{"compound": "single gallium solute atom on a substitutional site 4.4 Å below the (10-11) surface of ruthenium", "method": "r2SCAN+rVV10 on rescaled rev-vdW-DF2 geometries", "remark": "the same calculation in rev-vdW-DF2 missed its lab check on pure metals", "substitution energy (Ga taken from gaseous GaH3 minus 3/2 H2, Ru returned to solid Ru) [eV]": -1.68}
{"compound": "Nb_Mo in MoSi2(10-11) (hexagonal, Si termination, site depth 2.4 Å)", "method": "BEEF-vdW on rescaled rev-vdW-DF2 geometries", "remark": "the same calculation in rev-vdW-DF2 missed its lab check on pure metals", "substitution energy (Nb taken from solid Nb, Mo returned to solid Mo) [eV]": 0.06, "segregation energy (from the like site 4.6 Å deep, negative if this site is favored) [eV]": 0.19}
{"compound": "Nb substituting for one Ti atom 0.2 Å below the (100) surface of TiN", "method": "rev-vdW-DF2", "remark": "this method missed its lab check on pure metals", "substitution energy (Nb taken from solid Nb, Ti returned to solid Ti) [eV]": 1.33}
{"compound": "substitutional Zn on the Ta site in amorphous Ir45Ta55", "system": "averaged over sites", "method": "DFT-r2SCAN", "remark": "not checked against measurements; a learned potential made the glass; only 2 sites gave a value", "substitution energy (against bulk Zn and bulk Ta) [eV]": 0.37}
{"compound": "substitutional Re on the Ti site in amorphous Ru50Ti50", "system": "averaged over sites", "method": "RPBE on r2SCAN geometries", "remark": "not checked against measurements; a learned potential made the glass; only 1 site gave a value", "substitution energy (against bulk Re and bulk Ti) [eV]": 0.99}
{"compound": "F in place of one Ni atom 1.7 Å below the ferromagnetic Ni(100) surface", "method": "RPBE on rescaled rev-vdW-DF2 geometries", "remark": "the same calculation in rev-vdW-DF2 missed its lab check on pure metals; metastable, as the impurity lies over 1 eV lower away from the site", "substitution energy (F taken from gaseous HF minus ½ H2, Ni returned to ferromagnetic solid Ni) [eV]": 3.28, "segregation energy (from the like site 5.2 Å deep, negative if this site is favored) [eV]": 0.06}
{"compound": "one zirconium atom incorporated on the silicon sublattice of ScSi at 2.1 Å below the scandium-terminated (010) face", "system": "lattice parameters c < a < b, Zr relaxed off-site", "method": "BEEF-vdW on rescaled rev-vdW-DF2 geometries", "remark": "the same calculation in rev-vdW-DF2 missed its lab check on pure metals; a host atom moved far off its site", "substitution energy (Zr taken from solid Zr, Si returned to solid Si) [eV]": 2.98}
{"compound": "one Ge atom filling a single Ti vacancy 3.1 Å beneath the Si/Ti-terminated (210) facet of TiSi", "system": "setting with a > c > b, off-site relaxation of Ge", "method": "BEEF-vdW on rescaled rev-vdW-DF2 geometries", "remark": "the same calculation in rev-vdW-DF2 missed its lab check on pure metals", "substitution energy (Ge taken from solid Ge, Ti returned to solid Ti) [eV]": 3.57, "segregation energy (from the like site 5.1 Å deep, negative if this site is favored) [eV]": -0.59}
{"compound": "one palladium atom incorporated on the iridium sublattice of IrSi at 0.6 Å below the silicon-terminated (011) face", "system": "indexed with b < a < c", "method": "rev-vdW-DF2", "remark": "this method missed its lab check on pure metals", "substitution energy (Pd taken from solid Pd, Ir returned to solid Ir) [eV]": -0.32, "segregation energy (from the like site 3.5 Å deep, negative if this site is favored) [eV]": -0.15}
{"compound": "Pd in place of one Si atom 2.8 Å below the Si/Ti-terminated C54-TiSi2(131) surface", "system": "axes a < b < c", "method": "r2SCAN+rVV10 on rescaled rev-vdW-DF2 geometries", "remark": "the same calculation in rev-vdW-DF2 missed its lab check on pure metals", "substitution energy (Pd taken from solid Pd, Si returned to solid Si) [eV]": 0.78, "segregation energy (from the like site 4.6 Å deep, negative if this site is favored) [eV]": -0.48}
{"compound": "Pd in place of one Si atom 3.0 Å below the Si-terminated NiSi2(111) surface", "method": "RPBE on rescaled rev-vdW-DF2 geometries", "remark": "the same calculation in rev-vdW-DF2 missed its lab check on pure metals", "substitution energy (Pd taken from solid Pd, Si returned to solid Si) [eV]": -0.36, "segregation energy (from the like site 4.6 Å deep, negative if this site is favored) [eV]": 0.17}
{"compound": "substitutional Zn on the Ta site in amorphous Ru37Ta37N26", "system": "averaged over sites", "method": "RPBE on r2SCAN geometries", "remark": "not checked against measurements; a learned potential made the glass; only 2 sites gave a value", "substitution energy (against bulk Zn and bulk Ta) [eV]": 1.76}
{"compound": "Pd substituting for one Mo atom 0.7 Å beneath the stepped Mo(321) surface", "method": "rev-vdW-DF2", "remark": "this method missed its lab check on pure metals", "substitution energy (Pd taken from solid Pd, Mo returned to solid Mo) [eV]": -0.21, "segregation energy (from the like site 4.0 Å deep, negative if this site is favored) [eV]": -1.00}
{"compound": "Nb substituting for one Rh atom 0.7 Å beneath the stepped Rh(211) surface", "method": "rev-vdW-DF2", "remark": "this method missed its lab check on pure metals", "substitution energy (Nb taken from solid Nb, Rh returned to solid Rh) [eV]": -1.82, "segregation energy (from the like site 4.5 Å deep, negative if this site is favored) [eV]": -0.15}
{"compound": "Ru_Al in RuAl(110) (Al/Ru termination, site depth 4.2 Å)", "method": "r2SCAN+rVV10 on rescaled rev-vdW-DF2 geometries", "remark": "the same calculation in rev-vdW-DF2 missed its lab check on pure metals; the slab may have a lower magnetic state; magnetic, but relaxed without spin", "substitution energy (Ru taken from solid Ru, Al returned to solid Al) [eV]": 2.34}
{"compound": "substitutional Hf on the Ti site in amorphous TiB2", "system": "averaged over sites", "method": "RPBE on r2SCAN geometries", "remark": "not checked against measurements; a learned potential made the glass", "substitution energy (against bulk Hf and bulk Ti) [eV]": 0.39}
{"compound": "single zirconium solute atom on a substitutional site 4.6 Å below the (111) surface of platinum", "method": "rev-vdW-DF2", "remark": "this method missed its lab check on pure metals", "substitution energy (Zr taken from solid Zr, Pt returned to solid Pt) [eV]": -4.39}
{"compound": "Ir-substituted RhAl(110) (one Al replaced in the terminating Al/Rh plane)", "method": "rev-vdW-DF2", "remark": "this method missed its lab check on pure metals", "substitution energy (Ir taken from solid Ir, Al returned to solid Al) [eV]": 3.03, "segregation energy (from the like site 4.3 Å deep, negative if this site is favored) [eV]": -0.63}
{"compound": "substitutional Na on the Ru site in amorphous Ru72B28", "system": "averaged over sites", "method": "RPBE on r2SCAN geometries", "remark": "not checked against measurements; a learned potential made the glass", "substitution energy (against bulk Na and bulk Ru) [eV]": 2.11}
{"compound": "As in place of one Ti atom 3.8 Å below the Si/Ti-terminated Ti5Si3(0001) surface", "method": "BEEF-vdW on rescaled rev-vdW-DF2 geometries", "remark": "the same calculation in rev-vdW-DF2 missed its lab check on pure metals", "substitution energy (As taken from gaseous AsH3 minus 3/2 H2, Ti returned to solid Ti) [eV]": 1.68}
{"compound": "Nb in place of one Si atom 0.6 Å below the Ni-terminated δ-Ni2Si(100) surface", "system": "axes b < a < c", "method": "r2SCAN+rVV10 on rescaled rev-vdW-DF2 geometries", "remark": "the same calculation in rev-vdW-DF2 missed its lab check on pure metals; the clean slab may be magnetic", "substitution energy (Nb taken from solid Nb, Si returned to solid Si) [eV]": 1.96}
{"compound": "Rh substituting for one Ir atom 2.2 Å beneath the stepped Ir(211) surface", "method": "BEEF-vdW on rescaled rev-vdW-DF2 geometries", "remark": "the same calculation in rev-vdW-DF2 missed its lab check on pure metals", "substitution energy (Rh taken from solid Rh, Ir returned to solid Ir) [eV]": -0.11, "segregation energy (from the like site 4.6 Å deep, negative if this site is favored) [eV]": -0.06}
{"compound": "substitutional Sb on the Ta site in amorphous Ta39Al14N47", "system": "averaged over sites", "method": "DFT-r2SCAN", "remark": "not checked against measurements; a learned potential made the glass", "substitution energy (against bulk Sb and bulk Ta) [eV]": 2.99}
{"compound": "substitutional B on the Ta site in amorphous Ta50N32O18", "system": "averaged over sites", "method": "PBEsol on r2SCAN geometries", "remark": "not checked against measurements; a learned potential made the glass", "substitution energy (against bulk B and bulk Ta) [eV]": 1.53}
{"compound": "Pd on Ta's site in amorphous TaC", "system": "mean over sites", "method": "RPBE on r2SCAN geometries", "remark": "not checked against measurements; a learned potential made the glass", "substitution energy (against bulk Pd and bulk Ta) [eV]": 1.96}
{"compound": "Ga substituted for one N atom 0.8 Å below the N-terminated ε-TaN(10-11) surface", "system": "Ga moves off-site on relaxation", "method": "BEEF-vdW on rescaled rev-vdW-DF2 geometries", "remark": "the same calculation in rev-vdW-DF2 missed its lab check on pure metals", "substitution energy (Ga taken from gaseous GaH3 minus 3/2 H2, N returned to gaseous NH3 minus 3/2 H2) [eV]": -0.22, "segregation energy (from the like site 4.8 Å deep, negative if this site is favored) [eV]": -5.84}
{"compound": "Zr in place of one Al atom 1.1 Å below the Al-terminated Al3Ti(110) surface", "method": "RPBE on rescaled rev-vdW-DF2 geometries", "remark": "the same calculation in rev-vdW-DF2 missed its lab check on pure metals", "substitution energy (Zr taken from solid Zr, Al returned to solid Al) [eV]": 0.44, "segregation energy (from the like site 4.0 Å deep, negative if this site is favored) [eV]": 0.00}
{"compound": "substitutional Li on the Ta site in amorphous Ta39Al14N47", "system": "averaged over sites", "method": "PBEsol on r2SCAN geometries", "remark": "not checked against measurements; a learned potential made the glass", "substitution energy (against bulk Li and bulk Ta) [eV]": 0.57}
{"compound": "substitutional Ge on the W site in amorphous W4N", "system": "averaged over sites", "method": "DFT-r2SCAN", "remark": "not checked against measurements; a learned potential made the glass", "substitution energy (against bulk Ge and bulk W) [eV]": 0.16}
{"compound": "Zr on W's site in amorphous Ta40W35Si25", "system": "mean over sites", "method": "RPBE on r2SCAN geometries", "remark": "not checked against measurements; a learned potential made the glass; only 2 sites gave a value", "substitution energy (against bulk Zr and bulk W) [eV]": -0.12}
{"compound": "Bi on Ta's site in amorphous Ru50Ta50", "system": "mean over sites", "method": "PBEsol on r2SCAN geometries", "remark": "not checked against measurements; a learned potential made the glass; only 2 sites gave a value", "substitution energy (against bulk Bi and bulk Ta) [eV]": 1.74}
{"compound": "Sc in place of one Ta atom 4.0 Å below the Al-terminated Al3Ta(110) surface", "method": "rev-vdW-DF2", "remark": "this method missed its lab check on pure metals", "substitution energy (Sc taken from solid Sc, Ta returned to solid Ta) [eV]": -0.15}